DFT results

Compound  Theory  Remark  Upper-terrace diffusion barrier (hopping) [eV]  Ed for hopping along the lower side of the step edge [eV]  Interlayer hopping barrier Ea, upper step edge → lower terrace [eV]  Saddle-point energy for hopping down the step relative to the terrace-diffusion saddle point [eV]  Energy barrier for an adatom at the upper step edge to descend by exchange with a step-edge atom [eV]  Schwoebel barrier for exchange at the step edge (descent saddle less terrace saddle) [eV]
isolated Ru adatom at the A step of stepped Ru(0001), the step having a square microfacet and Zn in every third edge site  DFT-PBEsol  the same calculation in r2SCAN+rVV10 missed its lab check on barriers; the adatom is metastable, as it's lower once it enters or rearranges the surface; the added element's arrangement is assumed  0.851  1.744  1.069  0.542  0.520  -0.006
Cu adatom at a close-packed Ta(110) step  RPBE  the same calculation in r2SCAN+rVV10 missed its lab check on barriers  0.295  0.312  0.494  0.339  1.026  0.870
isolated gold adatom at a B step on Au(111)  DFT-PBEsol  the same calculation in r2SCAN+rVV10 missed its lab check on barriers  0.119  0.411  0.312  0.022  0.380  0.091
a single Ru adatom at an A step (with a square microfacet) of Ni(111)  r2SCAN+rVV10  this method missed its lab check on barriers  0.058  0.419  0.750  0.778  0.180  0.209
single Cu adatom at a B-type step on Cu(111) with In in every other edge site  RPBE  the same calculation in r2SCAN+rVV10 missed its lab check on barriers; the adatom is metastable, as it's lower once it enters or rearranges the surface; the added element's arrangement is assumed  0.054  0.310  0.430  0.330  0.083  -0.017
isolated platinum adatom at a B step on Pt(111)  DFT-PBEsol  the same calculation in r2SCAN+rVV10 missed its lab check on barriers  0.282  0.768  0.713  0.161  0.751  0.199
isolated silver adatom at a B step on Ag(111)  DFT-PBEsol  the same calculation in r2SCAN+rVV10 missed its lab check on barriers  0.068  0.341  0.382  0.307  0.226  0.151
single Rh adatom at a B-type step on Rh(111) with Mg in every other edge site  DFT-PBEsol  the same calculation in r2SCAN+rVV10 missed its lab check on barriers; the adatom is metastable, as it's lower once it enters or rearranges the surface; the added element's arrangement is assumed  0.252  0.711  1.375  0.985  0.401  0.012
single Au atom adsorbed at an A-type, square-microfaceted step of Al(111)  RPBE  the same calculation in r2SCAN+rVV10 missed its lab check on barriers  0.139  0.395  0.153  -0.044  0.036  -0.161
single Ir adatom at a B-type step on Ir(111) with W in every other edge site  DFT-PBEsol  the same calculation in r2SCAN+rVV10 missed its lab check on barriers; the added element's arrangement is assumed  0.558  1.213  0.349  -0.941  0.739  -0.550
Rh adatom at a close-packed W(110) step  RPBE  the same calculation in r2SCAN+rVV10 missed its lab check on barriers  0.754  0.483  1.062  0.534  1.588  1.060
single Ru adatom at a close-packed step of fcc Co(100)  RPBE  the same calculation in r2SCAN+rVV10 missed its lab check on barriers; the adatom is metastable, as it's lower once it enters or rearranges the surface  0.783  0.313  1.253  0.507  0.724  -0.022
Ni adatom at a close-packed Mo(110) step  r2SCAN+rVV10  this method missed its lab check on barriers; the slab's magnetism may be an artefact  0.451  0.532  0.849  0.596  0.967  0.713